[HSEsol] Ir₂Sb₂TeS (space group P2₁) (remark: doubtful: it includes the strain energy of another functional's geometry): energy of mixing from IrSbTe and IrSbS in the P213 structure = 73.31 meV/atom